Computed values

Calculations on Y₃Rh₉Sn₃P₂ [P-62m, #189] with r²SCAN yield a reflectivity (450 nm) of 47 %, a reflectivity (550 nm) of 49 %, a reflectivity (633 nm) of 54 % and a reflectivity (650 nm) of 55 %.
Calculations on Ba₂Nb₃WO₁₂ [R-3m, #166] with r2SCAN+U yield a magnitude of e²qQ/h at the Nb site of 36.3 MHz, a Nb NQR frequency ν_NQR (highest line) of 6.05 MHz, an electric field gradient (EFG) Vzz at tungsten nuclei of -21.8 ×10²¹ V/m² and an asymmetry parameter of the electric field gradient at W of 0.00.
Calculations on LiFeSe₄O₁₀ [Pnc2, #30] with HSE yield a calculated band gap of 2.9 eV.
Calculations on MnPd₉Te₂ [P4/mmm, #123] with r²SCAN yield a DOS(EF) (with SOC) of 0.66 per eV per atom.
Calculations on Ni₅Zn₂As [I4/mmm, #139] with r²SCAN yield a shortest Ni–As distance of 2.48 Å, a shortest Ni–Ni distance of 2.48 Å and a shortest Ni–Zn distance of 2.50 Å.
With r²SCAN, we obtain for BaAl₃Ge₃ [Pm-3n, #223] a mean Bader basin volume V_Bader of Ba of 30.7 Å3, a mean Bader basin volume V_Bader of Al of 10.4 Å3 and a mean Bader basin volume V_Bader of Ge of 38.0 Å3.
With r²SCAN, we obtain for Y₄Rh₃Ge [Pmm2, #25] an absorption cross section per unit volume of a small sphere in water from 400 to 700 nm of 16 μm²/μm³ and an absorption cross section per unit volume of a small sphere in water from 700 to 1350 nm of 4.4 μm²/μm³.
With r2SCAN+rVV10, we obtain for CeI3Br [Cmcm] a mean Bader basin volume V_Bader of Ce of 20.2 Å3, a mean Bader basin volume V_Bader of I of 49.8 Å3 and a mean Bader basin volume V_Bader of Br of 41.8 Å3.
Calculations on La₃ZnGa₂ [P-3m1, #164] with r²SCAN yield an electric field gradient (EFG) Vzz at zinc nuclei of 0.24 ×10²¹ V/m², an asymmetry parameter of the electric field gradient at Zn of 0.00, a magnitude of e²qQ/h at the Zn site of 0.713 MHz and a Zn NQR frequency ν_NQR (highest line) of 0.214 MHz.
Calculations on La₅Zn₂Bi [I4/mcm, #140] with r²SCAN yield a ħω_p of 1.91 eV, a root mean square (RMS) electron velocity on the Fermi surface of 2.43 ×10⁵ m/s, a ρ0 × λ of 35.3 ×10⁻¹⁶ Ω m², an ωp,min of 1.68 eV, an ωp,max of 2.30 eV and a resistivity–mean free path product along the best axis of 26.8 ×10⁻¹⁶ Ω m².
Calculations on Ba₂Au₃Sn₄Ge [P-4m2, #115] with r²SCAN yield a hyperbolic bandwidth of 0.00 eV and a mean ε2 over 800–2500 nm (interband only, no Drude term) of 36.
Calculations on Sr₂Mg₃InSn₄ [P-4m2, #115] with r²SCAN yield a shortest Mg–Sn distance of 2.77 Å, a shortest In–Sn distance of 2.96 Å and a shortest Sr–Mg distance of 3.70 Å.
Calculations on Bi2CoTiO6 [Pm] with r2SCAN+U yield an average spin moment ms per Co site including the moments it induces of 3 μB.
With r²SCAN, we obtain for Mg₃Ga₈ [Immm, #71] a ħω_p of 5.87 eV, a root mean square (RMS) electron velocity on the Fermi surface of 9.28 ×10⁵ m/s, a ρ0 × λ of 14.3 ×10⁻¹⁶ Ω m², an ωp,min of 3.56 eV, an ωp,max of 7.27 eV and a resistivity–mean free path product along the best axis of 10.1 ×10⁻¹⁶ Ω m².
Calculations on Y₂Pt₅Cu₂Ga [P4/mbm, #127] with r²SCAN yield a 4d-projected electron count per Y site in the occupied bands of 2.0, an Y 4d-band center vs. EF (occupied states) of -3.65 eV, a 5d-projected electron count per Pt site in the occupied bands of 9.0, a Pt 5d-band center vs. EF (occupied states) of -3.58 eV, a 3d-projected electron count per Cu site in the occupied bands of 9.7 and a Cu 3d-band center vs. EF (occupied states) of -3.41 eV.
With r2SCAN+U, we obtain for NiPt(BO3)2 [R-3] a magnitude of e²qQ/h at the B site of 2.67 MHz, a B NQR frequency ν_NQR (highest line) of 1.34 MHz, an electric field gradient (EFG) Vzz at oxygen nuclei of -11.5 ×10²¹ V/m², an asymmetry parameter of the electric field gradient at O of 0.84, a magnitude of e²qQ/h at the O site of 7.12 MHz and an O NQR frequency ν_NQR (highest line) of 1.94 MHz.
With r²SCAN, we obtain for Tl₄Ca₃F₁₀ [I4/mmm, #139] a 6s-projected electron count per Tl site in the occupied bands of 1.9, a DOS-weighted average of E − E_VBM over occupied Tl 6s states of -2.21 eV, a 6p-projected electron count per Tl site in the occupied bands of 0.4, a DOS-weighted average of E − E_VBM over occupied Tl 6p states of -2.36 eV, a 2p-projected electron count per F site in the occupied bands of 5.7 and a DOS-weighted average of E − E_VBM over occupied F 2p states of -1.96 eV.
Calculations on Cs₄V₂O₇ [C2/m, #12] with r²SCAN yield a mean Bader basin volume V_Bader of Cs of 34.5 Å3, a mean Bader basin volume V_Bader of V of 7.7 Å3 and a mean Bader basin volume V_Bader of O of 18.6 Å3.
Calculations on AgAlS₂ (silver aluminium sulfide) [P3m1, #156] with r²SCAN yield an electron density-of-states effective mass of 0.31 m₀, an effective density of states in the conduction band at 300 K of 4.3e+18 per cm³, a CB1–CB2 separation of 2.92 eV, a mh* of 0.93 m₀, a density-of-states mass md* for holes of 3.7 m₀ and a hole effective density of states (Nv) at 300 K of 1.8e+20 per cm³.
With r²SCAN, we obtain for K₂InGaF₆ [R-3, #148] an E(VB) − E(VB−1) of 2.89 eV.
Calculations on Sc₂PdCu₂ [P4/mbm, #127] with r²SCAN yield a real part of the dielectric function at 633 nm of -6.8 and an absorptive part ε2 of the complex permittivity for 633 nm light of 10.
With r²SCAN, we obtain for K₄NaU₃O₁₂ [Im-3m, #229] a L* of 44, a CIELAB a* of 0.00, a b* coordinate in CIELAB colour space of -4 and a CIELAB chroma C* of 4.
With r2SCAN+rVV10, we obtain for Rb₄Y₃ScTe₈ [R-3m, #166] a DOS-weighted average of E − E_VBM over occupied Te 5s states of -10.13 eV, a 5p-projected electron count per Te site in the occupied bands of 4.9 and a DOS-weighted average of E − E_VBM over occupied Te 5p states of -1.76 eV.
Calculations on GdY₃(PO₄)₄ [Cm, #8] with r²SCAN yield an average volume per atom of 12 Å^3/atom.